DFT results

Crystal, Symmetry, System, Method, Remark, Result, measured
L12 Pd3Fe, Pm-3m, +2.4% biaxial strain in the (001) plane, DFT (r2SCAN), -, net magnetic moment 1.1 μB per atom, "unstrained Pd3Fe (Cu3Au type, Pm-3m): saturation moment per atom = 1.1 μB (polycrystal, atomically ordered, extrapolated to 0 K, magnetisation)"
In₃PdNi₂, "Cmmm, #65", at 12 GPa, DFT (r2SCAN), -, lattice constant a 5.281 Å; lattice constant b 8.944 Å; lattice constant c 4.249 Å; density 9.405 g/cm³; mean distance to the nearest neighbour 2.582 Å; shortest distance from Pd to its first shell of neighbours 2.597 Å, -
SnSi7, P3m1, +2% biaxial strain in the (0001) plane, DFT (PBEsol), -, strain normal to the (0001) plane -0.695 %, -
B-Ta₂O₅, "C2/c, #15", "+2.25% biaxial strain in the (010) plane, other dimensions held", HSE06@PBE, -, calculated band gap 4.8 eV, unstrained Ta2O5 (phase not stated): band gap = 4.2 eV (300 K)
Sn3SiSe8, Immm, -, DFT-LDA, doubtful: it includes the strain energy of another functional's geometry, formation energy -0.1 eV per atom, -
GeSi₃, "R3m, #160", -, SCAN, -, volume 21 Å³ per atom, -
KLaZr2O6, P4/mmm, -, MACE-MPA-0 (machine-learned potential), -, elastic constant C44 61.67 GPa; Poisson's ratio (Hill average) 0.292; longitudinal speed of sound in a polycrystal 7.196 km/s; transverse speed of sound in a polycrystal 3.902 km/s; elastic Debye temperature 531.0 K, -
Sn2GeSiO8, Pm, -1.5% biaxial strain in the (001) plane, SevenNet-0+D3(BJ) (machine-learned potential), -, volume 10 Å³ per atom, -